First-principles data

vdW-DF2 run on In2BiPO8 in Immm, No. 71 finished: formation energy per atom = -1.40 eV atom⁻¹
PBEsol+D3(BJ) run on In4AsBi3 in Pmm2, No. 25 (remark: doubtful: it includes the strain energy of another functional's geometry) finished: formation energy per atom = 0.11 eV atom⁻¹